First-principles data

amorphous 34.2Ta2O5·45.6SiO2·20.1HfO2 by r²SCAN (remark: a learned potential made the glass) → static dielectric constant ε0 12.2
amorphous 42.5SiO2·42.5SrO·14.9Al2O3 by r2SCAN+rVV10 (remark: a learned potential made the glass) → mass density 3.407 g/cm3, E 71.7 GPa, mean number of nearest neighbours around a cation 5.14, mean nearest-neighbour bond distance 2.146 Å, ΔEf -3.21 eV per atom
amorphous Ge23Te35Se42 by r²SCAN (remark: a learned potential made the glass) → static dielectric constant ε0 14.7
amorphous 59B2O3·31.4Al2O3·9.5ZrO2 by r²SCAN (remark: a learned potential made the glass) → static dielectric constant ε0 5.46
amorphous 51HfO2·49SiO2 by r²SCAN (remark: a learned potential made the glass) → static dielectric constant ε0 9.21
amorphous Hf0.5La0.39Zr0.11O1.475N0.22 by r²SCAN (remark: a learned potential made the glass) → static dielectric constant ε0 22.4
amorphous Zr55Ta21Al17Lu7 oxide by r²SCAN (remark: a learned potential made the glass) → static dielectric constant ε0 20.7
amorphous Si0.56Al0.44O1.362N0.279 by r2SCAN with HSE06's shift (remark: a learned potential made the glass) → calculated Tauc-plot optical bandgap 5.63 eV, n(633 nm) 1.641
amorphous 47.1Ta2O5·52.9MgO by r2SCAN with HSE06's shift (remark: a learned potential made the glass) → calculated Tauc-plot optical bandgap 4.84 eV, n(633 nm) 1.985
amorphous Si0.81Ca0.19O0.358N0.968 by r²SCAN (remark: a learned potential made the glass) → static dielectric constant ε0 9.80
amorphous Ge17Te26S57 by r2SCAN with HSE06's shift (remark: a learned potential made the glass; this method failed a lab check: Tauc gap, between like materials) → calculated Tauc-plot optical bandgap 1.31 eV
amorphous 65.6SnO2·26.9GeO2·7.5In2O3 by r2SCAN with HSE06's shift (remark: a learned potential made the glass) → n(633 nm) 2.042
amorphous 72.6SnO2·22.3Al2O3·5.1In2O3 by r²SCAN (remark: a learned potential made the glass) → static dielectric constant ε0 12.6
amorphous 38.9In2O3·38.9HfO2·22.2ZnO by r2SCAN with HSE06's shift (remark: a learned potential made the glass) → n(633 nm) 2.071
amorphous 71.7ZrO2·19.6SrO·8.7Al2O3 by r²SCAN (remark: a learned potential made the glass) → static dielectric constant ε0 18.2
amorphous 43.9B2O3·56.1MgO by r²SCAN (remark: a learned potential made the glass) → static dielectric constant ε0 6.14
amorphous 75.8SiO2·14.9Al2O3·9.3Li2O by r2SCAN with HSE06's shift (remark: a learned potential made the glass) → calculated Tauc-plot optical bandgap 6.71 eV, n(633 nm) 1.510
amorphous In63Al37 oxide by r2SCAN with HSE06's shift (remark: a learned potential made the glass) → n(633 nm) 1.955
amorphous 42.9La2O3·57.1TiO2 by r²SCAN (remark: a learned potential made the glass) → static dielectric constant ε0 24.7
amorphous 71.8HfO2·23.1Ta2O5·5.1Sc2O3 by r2SCAN with HSE06's shift (remark: a learned potential made the glass) → calculated Tauc-plot optical bandgap 4.92 eV, n(633 nm) 2.112
amorphous Ge9Sb23Te63Se5 by r2SCAN with HSE06's shift (remark: a learned potential made the glass; this method failed a lab check: Tauc gap, between like materials) → calculated Tauc-plot optical bandgap 0.528 eV
amorphous As37Te29Se34 by r2SCAN with HSE06's shift (remark: a learned potential made the glass; this method failed a lab check: Tauc gap, between like materials) → calculated Tauc-plot optical bandgap 1.05 eV
amorphous Ga7Ge22Sb22Te49 by r2SCAN+rVV10 (remark: a learned potential made the glass) → mass density 5.671 g/cm3, E 27.9 GPa, ⟨CN⟩ 2.97, mean nearest-neighbour bond distance 2.762 Å, ΔEf -0.0106 eV per atom
amorphous 36.1Ta2O5·63.9TiO2 by r2SCAN with HSE06's shift (remark: a learned potential made the glass) → calculated Tauc-plot optical bandgap 4.27 eV, n(633 nm) 2.223